r²SCAN+rVV10//rev-vdW-DF2 predicts that the reaction CH3CH2I* → CH2CH2I* + H* on Ru(0001) precovered with 2.0 CH2CHCHCH2 per nm² (1.02 nm² cell) (remark: the same calculation in rev-vdW-DF2 missed its lab check on clean surfaces' barriers; the saddle is mainly another motion than the bond's breaking; the clean surface's value is doubtful; further bonds break past the saddle; the top lies below the separated reactants or products) has a ΔE<sub>a</sub>,app (covered − clean), with gas-phase reference states of 0.28 eV.
ωB97M-V//ωB97X-D3(BJ) predicts that the product complex of the gas-phase reaction Mo((CH3)3CN)2(N(CH3)2)2 + SiH3OH → Mo((CH3)3CN)2(N(CH3)2)(OSiH3) + HN(CH3)2 (singlet; second reactant: a molecular model of a lone silanol, in its smallest model; surface modeled: silica) (remark: not checked against measurements) has an enthalpy relative to the separated reactants at 298 K of -85.8 kJ/mol.
PBEsol on HSE06 geometries predicts that the point defect Tc<sub>Si</sub> in alpha-quartz SiO<sub>2</sub> [P3<sub>2</sub>21] (charge 0, spin 1/2, about C2 symmetry, nucleus: O with 1 Si at 1.62 Å and 1 Tc at 1.86 Å, 1.86 Å from the atom with the most spin, mean of 2 alike) (remark: the ground state is unsure) has a ¹⁷O A<sub>iso</sub> of -3.22 MHz, an anisotropic part b of the ¹⁷O hyperfine interaction (A∥ = a<sub>iso</sub> + 2b) of -10.9 MHz, a quadrupolar coupling constant χ of oxygen-17 of -4.81 MHz and a spin-up minus spin-down electron count in the atom's Voronoi cell of 0.066 electrons.
DFT (r2SCAN) predicts that the point defect Si<sub>i</sub> in cubic Y<sub>2</sub>O<sub>3</sub> [Ia-3] (lowest-energy state along the hop path) (remark: a rival form or path lies close; not checked against measurements) has a relaxation volume of the defect with charge 0 of 16.3 Å3.